Crystal; Space group; Case; Functional; Result
Cd4SeS3; No. 31; Cl substitutional on S (ClS); the study of a defect (r2SCAN, against HSE06's band edges); ΔH_f of the defect at E_F = E_VBM + E_g/2 in its most favorable growth limit -0.27 eV
LiAg2CuSi2S6; No. 7; P substitutional on S (PS); the study of a defect (r2SCAN, against HSE06's band edges); ΔH_f of the defect at E_F = E_VBM + E_g/2 in its most favorable growth limit 0.43 eV
MgBeSiC2; No. 156; H interstitial defect (H(i)); the study of a defect (r2SCAN, against HSE06's band edges); ΔH_f of the defect at E_F = E_VBM + E_g/2 in its most favorable growth limit 1.92 eV
CsDyZnSe3; No. 63; As substitutional on Se (AsSe); the study of a defect (r2SCAN, against HSE06's band edges, with one trapped carrier's self-interaction removed); ΔH_f of the defect at E_F = E_VBM + E_g/2 in its most favorable growth limit 0.28 eV
Ba2OTe; No. 129; K substitutional on Ba (KBa); the study of a defect (r2SCAN, against HSE06's band edges, with one trapped carrier's self-interaction removed); ΔH_f of the defect at E_F = E_VBM + E_g/2 in its most favorable growth limit 0.40 eV
Nb2Te3SeI4; P1; interstitial H; the study of a defect (r2SCAN+rVV10, against HSE06's band edges); "ΔH_f of the defect at E_F = E_VBM + E_g/2 in its most favorable growth limit 1.81 eV; formation energy of H_i⁺ at the VBM 1.21 eV"
AgMgAlS3; No. 20; P substitutional on S (PS); the study of a defect (r2SCAN, against HSE06's band edges); ΔH_f of the defect at E_F = E_VBM + E_g/2 in its most favorable growth limit 1.40 eV
Cu2Ga2TeS3; No. 5; Zn substitutional on Cu (ZnCu); the study of a defect (r2SCAN, against HSE06's band edges); ΔH_f of the defect at E_F = E_VBM + E_g/2 in its most favorable growth limit 0.45 eV
orthorhombic CsSnBr3; -; H interstitial defect (H(i)); the study of a defect (r2SCAN+rVV10, against HSE06's band edges); "ΔH_f of the defect at E_F = E_VBM + E_g/2 in its most favorable growth limit 1.11 eV; formation energy of H_i⁺ at the VBM 2.18 eV"
BaAgPoF; P4/nmm; interstitial H; the study of a defect (r2SCAN+rVV10, against HSE06's band edges); "ΔH_f of the defect at E_F = E_VBM + E_g/2 in its most favorable growth limit 2.19 eV; formation energy of H_i⁺ at the VBM 1.35 eV"
Zn2RuCl6; No. 12; H interstitial defect (H(i)); the study of a defect (r2SCAN+rVV10, against HSE06's band edges); ΔH_f of the defect at E_F = E_VBM + E_g/2 in its most favorable growth limit 2.03 eV
Hf3Zr3Ta2O6N2S8; P1; N on O's site; the study of a defect (r2SCAN, against HSE06's band edges); ΔH_f of the defect at E_F = E_VBM + E_g/2 in its most favorable growth limit 0.87 eV
MgZnBeTe3; No. 9; Li substitutional on Be (LiBe); the study of a defect (r2SCAN+rVV10, against HSE06's band edges, with one trapped carrier's self-interaction removed); ΔH_f of the defect at E_F = E_VBM + E_g/2 in its most favorable growth limit -0.21 eV
Sr2RhTaO6; P21/c; Na on Sr's site; the study of a defect (r2SCAN, against HSE06's band edges, with one trapped carrier's self-interaction removed); ΔH_f of the defect at E_F = E_VBM + E_g/2 in its most favorable growth limit -0.07 eV
beta-InSe; -; H interstitial defect (H(i)); the study of a defect (r2SCAN+rVV10, against HSE06's band edges); ΔH_f of the defect at E_F = E_VBM + E_g/2 in its most favorable growth limit 1.77 eV
LaOF; No. 62; Na interstitial defect (Na(i)); the study of a defect (r2SCAN, against HSE06's band edges, with one trapped carrier's self-interaction removed); "ΔH_f of the defect at E_F = E_VBM + E_g/2 in its most favorable growth limit 1.69 eV; sodium interstitial defect formation energy relative to the pure element, with the Fermi level at midgap 1.69 eV"
Y2MgGeO6; P21/c; interstitial Au; the study of a defect (r2SCAN, against HSE06's band edges); "ΔH_f of the defect at E_F = E_VBM + E_g/2 in its most favorable growth limit 7.67 eV; gold interstitial defect formation energy relative to the pure element, with the Fermi level at midgap 7.67 eV"
MgZnZrSiN4; No. 7; C substitutional on N (CN); the study of a defect (r2SCAN, against HSE06's band edges); ΔH_f of the defect at E_F = E_VBM + E_g/2 in its most favorable growth limit 2.45 eV
NaAgBeGeO4; No. 7; Zn substitutional on Be (ZnBe); the study of a defect (r2SCAN, against HSE06's band edges, with one trapped carrier's self-interaction removed); ΔH_f of the defect at E_F = E_VBM + E_g/2 in its most favorable growth limit 0.23 eV
cubic La2O3; Ia-3; interstitial F; the study of a defect (r2SCAN, against HSE06's band edges); "ΔH_f of the defect at E_F = E_VBM + E_g/2 in its most favorable growth limit -0.41 eV; fluorine interstitial defect formation energy relative to the pure element, with the Fermi level at midgap -4.23 eV"
LiBeSb; F-43m; interstitial H; the study of a defect (r2SCAN, against HSE06's band edges); ΔH_f of the defect at E_F = E_VBM + E_g/2 in its most favorable growth limit 1.60 eV
Rb3K3Sn2O3I4; No. 164; Te substitutional on I (TeI); the study of a defect (r2SCAN+rVV10, against HSE06's band edges, with one trapped carrier's self-interaction removed); ΔH_f of the defect at E_F = E_VBM + E_g/2 in its most favorable growth limit 0.09 eV
TiSi5O12; No. 5; H interstitial defect (H(i)); the study of a defect (r2SCAN, against HSE06's band edges); ΔH_f of the defect at E_F = E_VBM + E_g/2 in its most favorable growth limit 0.81 eV
Sc2O2S; No. 11; Cr substitutional on Sc (CrSc); the study of a defect (r2SCAN, against HSE06's band edges); ΔH_f of the defect at E_F = E_VBM + E_g/2 in its most favorable growth limit 1.28 eV